Computed values

Compound	Symmetry	Method	Relative coherence contribution to the lattice thermal conductivity at room temperature (BTE, r2SCAN) [%]	Mean phonon Γ/ω at room temperature (r2SCAN BTE) [%]
Pt2CuSe4	P2/m	Boltzmann equation in r2SCAN+rVV10	1.83	1.44